monoclinic hafnium oxide, Mo interstitial (Mo$_{\mathrm{i}}$), lowest-energy configuration for each charge state
functional: r²SCAN
remark: the supercell may bias an open shell's anisotropy; not checked against measurements
biaxial strain coefficient of the formation energy ((001) plane, tensile strain positive) in charge state +1, Fermi energy at the valence-band maximum: -86 meV/%
formation energy change per unit tensile strain under [100] uniaxial stress, q = +1, E$_{F}$ at the valence band maximum: -87 meV/%

single Ir adatom on Ir(111) with 25% of the surface-layer atoms replaced by Ru
functional: r2SCAN+rVV10
remark: the added element's arrangement is assumed
shortest distance to an Ru atom at the most stable adsorption site: 2.38 Å
h$_{ad}$ at the global-minimum site (zero at the clean surface's outermost atom): 1.78 Å
net Bader charge at the lowest-energy adsorption site: -0.13 e
adatom local spin magnetic moment, magnitude, by Hirshfeld analysis at the energetically most favorable site: 0.81 μ_B

bare (100) face of TiN, reaction Ru(EtCp)2 → C14H17Ru* + H* (by C-H scission, on the surface's metal atoms; Ru(EtCp)2 = bis(ethylcyclopentadienyl)ruthenium), 1.16 nm² supercell
functional: RPBE//r2SCAN+rVV10
remark: r2SCAN+rVV10 missed its lab check on barriers; crowded by its periodic images
ΔE$_{TS}$ (vs. separated reactants): 2.41 eV

gallium arsenide (#216), Ga_As at the As core of the 90° Shockley partial dislocation, Burgers vector 1/6⟨112⟩, line along ⟨110⟩, glide plane (111), core structure: glide set, with the double-period reconstruction, one defect per 16.0 Å of line
functional: r²SCAN
remark: not checked against measurements; includes the potential of a charged line, which depends on the cell
ε(-1/-2) − E$_{VBM}$,bulk at the core: 0.33 eV

dititanium nitride (#136), Ge diffusing by the vacancy mechanism, replacing titanium, with a titanium-site vacancy as its partner
functional: r²SCAN
remark: this method missed its lab check
E$_{a}$ for diffusion at constant c$_{v}$: 1.42 eV

SrTiO$_{3}$/CaZrO$_{3}$ superlattice (perovskite structure, (001) orientation), 1 and 1 cation planes in turn, stress-free, space group Pc, pseudocubic axes a ≤ b
functional: GGA-PBEsol
remark: not checked against measurements; the cell is polar, so this may be a frozen ferroelectric's response; omits the quantum motion that keeps real SrTiO3 non-polar
ionic polarization P$_{ion}$ (nominal charges): 22.1 μC/cm²

amorphous oxide of In and Zn in the atomic ratio 5:1, O atom (bonded to 3 In and 1 Zn; 2.52 Å from the defect) at an O vacancy (charge 0; the missing O was bonded to 4 In; nearest metals In at 2.0 Å, In at 2.1 Å, In at 2.3 Å, In at 2.4 Å and In at 3.5 Å)
functional: r²SCAN
remark: not checked against measurements; a learned potential made the glass; it may ionize in a larger cell; with the core hole its sign may differ
initial-state chemical shift of the O 1s binding energy from its mean in the defect-free film: 0.04 eV
defect-induced initial-state shift in the O 1s binding energy of the same atom: 0.25 eV

gaseous Ti(NH2)2(NMe2)⁻, singlet, anion of: diamido(dimethylamido)titanium
functional: ωB97X-D3(BJ)
remark: a ground state's spin is unsure; the ion is at best metastable
shortest center-to-ligand Ti-N distance: 1.984 Å
maximum Ti–N distance (central atom to ligand): 1.997 Å
smallest N–Ti–N bond angle: 117 degrees
widest angle at titanium between two Ti–N bonds: 125 degrees

Pca2₁ Hf$_{0.5}$Zr$_{0.5}$O$_{2}$ with 6.25% Ga on cation sites, compensated by vacancies on 1.56% of O sites, on a (111) polar-phase template at +1% epitaxial strain, in its own energetically favored orientation, one Hf$_{15}$Zr$_{15}$Ga$_{2}$O$_{63}$ quasirandom configuration
functional: r2SCAN+rVV10
remark: not checked against measurements
min(a$_{pc}$, b$_{pc}$, c$_{pc}$): 5.041 Å
length of the middle pseudocubic axis: 5.071 Å
long-axis lattice parameter of the pseudocubic cell: 5.270 Å

the gas-phase dissociative ionization e⁻ + SbClBr → SbCl⁺ + Br + 2 e⁻
functional: ωB97M-V//ωB97X-D3(BJ)
remark: not checked against measurements
0 K thermochemical threshold energy: 10.97 eV

SiH$_{2}$OC(CF$_{3}$)(CHC(CF$_{3}$)(O))* → SiHOC(CF$_{3}$)(CHC(CF$_{3}$)(O))* + H* on Rh(111)
functional: harmonic transition-state theory on r2SCAN+rVV10//rev-vdW-DF2
remark: the same calculation in rev-vdW-DF2 missed its lab check on barriers; no saddle, as the path falls straight to the products; the slab's lower magnetic state isn't used; a reactant or product has no intact minimum; further bonds break past the saddle
300 °C reverse rate constant per site at unit coverages, log10(k/s⁻¹): 8.3

Pca2₁ ZrO$_{2}$ with 6.25% Zn on cation sites, compensated by vacancies on 3.12% of O sites, cell and ions relaxed to zero stress, single Zr$_{30}$Zn$_{2}$O$_{62}$ SQS cell
functional: GGA-PBEsol
mean static dielectric constant at fixed strain: 27.5
ε$_{11}$^S (static, a = long axis): 22.2
clamped static relative permittivity along b: 28.1
static dielectric tensor component ε$_{33}$ at fixed strain, with 3 along the polar axis c: 32.2

rutile TiO2 with 1 Y for Ti and 1 interstitial Li in 8 formula units, lowest arrangement found, stress-free, space group P1, the ideal rutile cell's axes a ≤ b
functional: GGA-PBEsol
remark: the same calculation in r2SCAN+rVV10 missed its lab check; the cell is polar, so this may be a frozen ferroelectric's response; undoped rutile TiO2 comes out much too soft
soft-mode frequency along the a axis: 193 cm^-1
soft-mode frequency along the b axis: 59 cm^-1
frequency of the soft mode polarized along c: 108 cm^-1
soft-mode share of the a-axis lattice permittivity: 0.20
soft-mode dielectric strength normalised to the sum over all polar phonons (E ∥ b): 0.16
soft-mode dielectric strength normalised to the sum over all polar phonons (E ∥ c): 0.16

gaseous CrO(OH), name: hydroxooxochromium
functional: binary-encounter-Bethe (BEB) theory on Hartree-Fock orbitals with an ωB97M-V threshold
remark: not checked against measurements; its ionization threshold is unsure; Hartree-Fock's electronic state may differ from DFT's
electron-impact TICS at 10 eV: 0.0489 Å²
electron-impact TICS at 12 eV: 0.152 Å²
electron-impact TICS at 15 eV: 0.546 Å²
electron-impact TICS at 20 eV: 1.70 Å²
electron-impact TICS at 30 eV: 3.52 Å²
electron-impact TICS at 50 eV: 5.29 Å²

gas-phase dissociative electron attachment e⁻ + GeCl3(NEt2) → GeCl2(NEt2) + Cl⁻
functional: PBE0-D3(BJ)//ωB97X-D3(BJ)
remark: not checked against measurements
0 K thermochemical threshold energy: 0.16 eV

V_O–H complex near the a-HfO$_{2}$/a-InGaZn$_{4}$O$_{7}$ interface, 5.4 Å deep in a-HfO$_{2}$, measured from interface 1
functional: HSE
remark: one site in one model; shallow levels aren't counted; the passivant doesn't stay bonded at the defect; the defect moves or rebonds away from this site
charge state stable throughout the band gap of amorphous InGaZn$_{4}$O$_{7}$: 3 e

N replacing O near the interface of an amorphous HfO$_{2}$ layer on amorphous In$_{3}$GaZn$_{2}$O$_{8}$, 6.4 Å deep in a-In$_{3}$GaZn$_{2}$O$_{8}$, measured from interface 1
functional: HSE
remark: one site in one model; includes a wider rearrangement of the stack; this method missed its lab check
E$_{t}$ − E$_{v}$ (+3/+2), a-In$_{3}$GaZn$_{2}$O$_{8}$: 1.15 eV

zinc-blende InP (F-43m), interstitial Ar
functional: HSE
nearest-neighbour Ar–In distance, charge state 0: 2.73 Å

free-standing (110) slab of monoclinic (P21/c) ZrO$_{2}$ with 8 cation layers, NH$_{3}$ coverage of 1 per 39 Å² on each side
functional: r2SCAN+rVV10
remark: not checked against measurements
mean Bader charge of the cations in cation layer 1, counted inward from the surface and averaged over the two faces: 2.60 e
mean Bader charge of the cations in cation layer 2, counted inward from the surface and averaged over the two faces: 2.66 e
mean Bader charge of the cations in cation layer 3, counted inward from the surface and averaged over the two faces: 2.67 e
mean Bader charge of the cations in cation layer 4, counted inward from the surface and averaged over the two faces: 2.67 e

polar orthorhombic HfO$_{2}$ (space group Pca2_1) with 12.5% of the cations replaced by Sc and 12.5% by Ta, zero stress, one Hf$_{24}$Sc$_{4}$Ta$_{4}$O$_{64}$ SQS supercell, coherent switching path through the t-phase
functional: GGA-PBEsol
remark: not checked against measurements; the tetragonal structure is distorted
ferroelectric switching barrier: 78.3 meV per formula unit
end-point energy difference of the switching path (final minus initial) at fixed dopant arrangement: -0.4 meV per formula unit
switched charge density along c divided by two (P$_{s}$): 55.1 μC/cm²

the aqueous cleavage of the Ga-As bond of Ga(OH)2(H2O)-AsH2 (a cluster model of GaAs) by H3PO4, 3 further explicit waters, etchant at 1 mol/L, a path on which the metal first binds the new group
functional: LC-ωPBE-D3(BJ)/SMD//B3LYP-D4
remark: this method missed its lab check; the metal has fewer neighbors than in many solids, so may react far more easily than its film; the metal may hold too few waters; ωB97M-V's barriers on metals are below measured ones
free energy of activation ΔG$_{act}$ (25 °C, max. rise from reactants or any prior minimum): 57.6 kJ mol⁻¹
log10 of the Eyring rate constant per bond (s⁻¹) at 25 °C and 1 M etchant: 2.7

the aqueous equilibrium [Ru(H2O)6]²⁺ + C2H3O2⁻ ⇌ [Ru(C2H3O2)(H2O)5]⁺ + H2O, ligand, in any protonation state: acetate
functional: r2SCAN-D4/SMD//B3LYP-D4 with 12 explicit outer waters
remark: the same calculation in ωB97M-V/SMD missed its lab check; the method's mean absolute error on like measurements is 1.9 log units; a structure keeps a stray imaginary mode
log10 K$_{assoc}$ at T = 25 °C: 4.1

InGaZnO4 (R3m) with Ti on 4% of the Ga sites (4.9×10²⁰ cm⁻³), crystal with Ga and Zn in separate layers, periodic array of neutral dopants, at the undoped r2SCAN lattice, no spin-orbit coupling
functional: LAK on r2SCAN geometries
remark: the same calculation in HSE06 missed its lab check
computed Δ(E$_{C}$ − E$_{V}$) on doping for the host-like band edges: 0.047 eV

reaction RuCp2(g) + 20 H2O(g) → Ru(s) + 10 CO2(g) + 25 H2(g)
functional: optB88-vdW//rev-vdW-DF2
remark: this method missed its lab check, putting depositions too far uphill
reaction energy (electronic): 6.74 eV
Gibbs reaction energy at 200 °C, all gases at 1 bar each: -4.61 eV
Gibbs reaction energy at 300 °C, all gases at 1 bar each: -6.07 eV
Gibbs reaction energy at 400 °C, all gases at 1 bar each: -7.61 eV

an isolated pair of neutral Sc and Mo atoms, lowest electronic state found, the interaction energy over the bare nuclei's repulsion
functional: scalar-relativistic r2SCAN
remark: not checked against measurements
screening function at an interatomic distance of 2 Å: -0.000224

the reaction HMe-amd* → Me-amd* + H* on Sc/Si-terminated ScSi(010) (axes c < a < b), HMe-amd: N,N'-dimethylacetamidine, Me-amd: N,N'-dimethylacetamidinate
functional: optB88-vdW//rev-vdW-DF2
remark: not checked against measurements; the program warned about an electronic state
reaction energy relative to isolated adsorbed species, without coadsorbate interactions: -1.32 eV

amorphous Al$_{2}$O$_{3}$ surface bearing 7.2 OH groups per nm², MoCl5 adsorbed on a full inhibitor layer of phenol (bound by phenol + OH* → C6H5O* + H2O; 3.6 per nm²), less one molecule per cell,, in-plane cell area 1.11 nm², pressure of the gas 10 Pa
functional: transition-state theory on optB88-vdW//r2SCAN+rVV10
remark: not checked against measurements; one patch of a glass that a learned potential made; the slab has a lower form; with estimated vibrations
log10 of the equilibrium fractional coverage of the molecular (non-dissociated) precursor state at 400 °C, ignoring its reactions: -2.9

Ge(100)-(2×1), with one H on each dimer atom, reaction Ge-H* + SiH3Cl → Ge-SiH2Cl* + H2, 1.28 nm² cell, gas at 10 Pa
functional: transition-state theory on HSE06-D3(BJ)//r2SCAN+rVV10
remark: r2SCAN+rVV10 missed its lab check on sticking probabilities; with estimated vibrations
log10(r$_{net}$ / s⁻¹) per site at 150 °C, competing reactions neglected: -17.3
log10(r$_{net}$ / s⁻¹) per site at 250 °C, competing reactions neglected: -13.8
log10(r$_{net}$ / s⁻¹) per site at 350 °C, competing reactions neglected: -11.4
log10(r$_{net}$ / s⁻¹) per site at 450 °C, competing reactions neglected: -9.6

gas-phase dissociation ZrCl2(OMe)2⁺ → ZrCl(OMe)2 + Cl⁺
functional: ωB97M-V//ωB97X-D3(BJ)
remark: not checked against measurements
energy change on dissociation at 0 K: 8.09 eV

ordered Hf$_{0.5}$Zr$_{0.5}$O$_{2}$ (#7), vacancy on the O sublattice complexed with a vacancy on the O sublattice (V$_{\mathrm{O}}$–V$_{\mathrm{O}}$), polar orthorhombic phase, Hf and Zr in alternate (001) planes, charge +1, spin 1/2, on the O site with 1 Hf and 2 Zr at a mean 2.11 Å and the O site with 2 Hf and 2 Zr at a mean 2.19 Å, about C1 symmetry, nucleus: O with 2 Zr at 2.14 to 2.15 Å and 2 Hf at 2.15 to 2.29 Å, 2.14 Å from the atom with the most spin
functional: DD-PBE0 on HSE06 geometries
¹⁷O A$_{iso}$: -12.2 MHz
oxygen-17 anisotropic hyperfine constant b, defined by A∥ = a + 2b: -1.97 MHz
quadrupolar coupling constant χ of oxygen-17: -1.20 MHz
spin-up minus spin-down electron count in the atom's Voronoi cell: 0.013 electrons

amorphous InGaZnO$_{4}$ with 6.9 OH groups per square nanometer, reaction O-H* + O-Zr(C5H5)(NMe2)2* → (O)2Zr(C5H5)(NMe2)* + HNMe2 (later ligand exchange; following O-H* + ZrCp(NMe2)3 → O-Zr(C5H5)(NMe2)2* + HNMe2; the grafted Zr is bonded to two O of the surface), 1.16 nm² surface cell
functional: r2SCAN+rVV10
remark: may be largely strain; one patch of a glass that a learned potential made
zero-point correction to ΔE$_{rxn}$, to the separated products: -0.05 eV

AlHF(ads) on CoAl(110) with Al/Co termination
functional: RPBE//rev-vdW-DF2
remark: the same calculation in rev-vdW-DF2 missed its lab check
formation energy relative to Al(s) and HF(g): -2.94 eV